Calculated properties

Crystal & System & Functional & Remark & Result \\
\hline
Mn substituting for Ni at the Σ5 (210)[001] symmetric tilt grain boundary in fluorite NiSi2 & substituting for Ni 3.0 Å from the boundary plane, one solute atom per 1.30 nm² & r²SCAN & not checked against measurements & solute binding energy relative to a substitutional site in bulk NiSi$_{2}$, negative if bound 0.35 eV \\
Al replacing Si at the NiSi$_{2}$(111)/TiN(111) coincidence interface (Si-terminated NiSi$_{2}$, N-terminated TiN) & one solute atom per 0.88 nm², with TiN strained -2.8% and -2.8% to fit a 7:12 surface-cell match at 10.9° rotation & r²SCAN & not checked against measurements; an idealized interface, with no sites tried inside the TiN & minimum segregation energy over all sites, relative to a substitutional site in bulk NiSi$_{2}$ (negative if bound) 0.07 eV \\
Sb-for-Si substitution at the NiSi$_{2}$(111)/3C-SiC(111) coincidence-lattice interface with Si/Si terminations & substitutional on Si (1.0 Å from the interface plane, one solute per 1.13 nm²), 9:13 commensurate cells, misorientation 13.9°, SiC strains 2.9% and 2.9% & r²SCAN & not checked against measurements; an idealized interface, with no sites tried inside the SiC & solute binding energy relative to a substitutional site in bulk NiSi$_{2}$, negative if bound -0.80 eV \\
Cl substituting for Si at the coincidence interface of Si-terminated NiSi2(111) with Ta-terminated WC-type TaN(0001) & substituting for Si 0.5 Å from the interface plane, one solute atom per 0.88 nm², matched at 7:12 surface cells, rotated by 10.9°, TaN strained by -1% and -1% & r²SCAN & not checked against measurements; an idealized interface, with no sites tried inside the TaN & solute binding energy relative to a substitutional site in bulk NiSi$_{2}$, negative if bound -1.08 eV \\
Ru substituting for Ni at the coincidence interface of Si-terminated NiSi2(111) with O-terminated α-quartz SiO2(0001) & substitutional on Ni (1.3 Å from the interface plane, one solute per 0.88 nm²), 7:4 commensurate cells, misorientation 19.1°, SiO$_{2}$ strains 2.4% and 2.4% & r²SCAN & not checked against measurements; an idealized interface, with no sites tried inside the SiO2; the partner has distorted & solute binding energy relative to a substitutional site in bulk NiSi$_{2}$, negative if bound 0.09 eV \\